First-principles data

BiAuPd₁₄ (P4/mmm, tetragonal)
functional: AM05
electronic density of states near the Fermi level (within about 0.4 eV): 1.411 states/eV per atom

BiAuPd₂ (Fm-3m, cubic), Si on the Bi site (SiBi), 1 in 8
functional: vdW-DF3-opt1
electronic density of states near the Fermi level (within about 0.4 eV): 0.378 states/eV per atom